PET-MAD-S 1.6 (machine-learned potential) run on SnSi2CGe2 (space group Cm, no. 8), +2.4% biaxial strain in the (001) plane finished: E_strain = 11.05 meV/atom, average in-plane normal stress (+ tensile, − compressive) = 3.786 GPa
r2SCAN meta-GGA run on SrAg2ZrSe4 (space group Cmm2, no. 35) (remark: doubtful: it relaxed to a cell whose proportions differ from the given one's by over 8%) finished: bulk elastic modulus = 45 GPa
DFT (PBE) run on IrPtGeSi (space group Pm) finished: V/N = 16 Å³ per atom
DFT-LDA run on Hf2RuNiSi2 (space group R-3m, no. 166), at 6 GPa finished: calculated band gap = 0.0 eV
PBE+D3 run on HgBiO2 (space group R-3m) finished: calculated band gap = 0.0 eV
GW (G₀W₀@PBE) run on GeTiO4 (space group Cmmm, no. 65) finished: calculated lowest direct bandgap = 2.883 eV
DFT (PBEsol) run on Sc2InGaO6 (space group P-3m1, no. 164), +0.8% biaxial strain in the (0001) plane finished: lattice parameter a = 3.387 Å, unit-cell edge length c = 12.32 Å, crystallographic density Dx = 5.027 g cm⁻³, average nearest-neighbor distance = 2.064 Å, minimum distance from O to its nearest neighbors = 1.956 Å, d_max from O to its first coordination shell = 2.218 Å
DFT (PBEsol) run on VW3MoC4N (space group Cm, no. 8), +2.25% uniaxial strain along [100], other dimensions held finished: density of states within about 0.2 eV of the Fermi energy = 0.163 states/eV per atom, E_strain = 13.07 meV/atom, longitudinal stress in uniaxial tension (+) or compression (−) = 18.50 GPa